First-principles data

crystal & symmetry & functional & result \\
\hline
Y2WO6 (yttrium tungsten oxide) & P2_12_12_1, No. 19 & r²SCAN & largest thickness-shear coupling k² 1.7 %; highest e_31,f under substrate clamping 0.69 C/m²; maximum energy harvesting figure of merit 3.0 GPa \\
AlCu2BSe4 & I-4, No. 82 & r²SCAN & lattice dilation term of the bandgap temperature coefficient at room temperature -0.19 meV/K; implicit (lattice dilation) part of the zero-point bandgap correction -41 meV; thermal expansion contribution to the band gap renormalization at room temperature (including zero-point expansion) -74 meV \\